Simulation summary

r2SCAN run on In1 Mg3 Sn1 (P2_1/m, no. 11) finished: mean Bader basin volume V_Bader of Mg = 9.3 Å^3, mean Bader basin volume V_Bader of In = 45.4 Å^3, mean Bader basin volume V_Bader of Sn = 43.7 Å^3
r2SCAN run on Ga1 La1 Nb1 (P4/nmm, no. 129) finished: ρ × λ (worst axis) = 44.2 ×10⁻¹⁶ Ω m²
HSE06 run on Cs3PaSe8 (I-42m) finished: computed lowest direct bandgap = 2.33 eV, computed band gap with SOC = 2.14 eV, computed smallest same-k valence-to-conduction gap with SOC = 2.18 eV
r2SCAN run on As3 Ba2 P1 Pd4 (P-4m2, no. 115) finished: ρ × λ (worst axis) = 116 ×10⁻¹⁶ Ω m²
r2SCAN run on Co2 Ru1 Sc4 Sn1 (R-3m, no. 166) (remark: metallic, and in good metals electrons carry most of the heat) finished: bulk-to-shear modulus ratio = 1.77, longitudinal speed of sound = 5.38 km/s, transverse acoustic velocity = 3.05 km/s, Debye-averaged speed of sound = 3.40 km/s, Debye temperature θD = 387 K, κph,min = 0.94 W/(m K)
r2SCAN run on Mn2 Si2 Y1 (I4/mmm, no. 139) finished: ρ × λ (worst axis) = 19.9 ×10⁻¹⁶ Ω m²
r2SCAN run on Ni1 Pt2 Zn1 (Pmmm, no. 47) finished: Vzz(Ni) = 7.34 ×10²¹ V/m², asymmetry parameter of the electric field gradient at Ni = 0.02, unsigned quadrupole coupling constant (QCC) of Ni = 28.7 MHz, max. NQR freq. (Ni) = 14.4 MHz, Vzz(Zn) = -2.34 ×10²¹ V/m², asymmetry parameter of the electric field gradient at Zn = 0.69
r2SCAN run on LaMgPdGe2 (I-4m2) finished: real part of the relative permittivity at 633 nm = 3.6, imaginary part of the dielectric constant at a wavelength of 633 nm = 15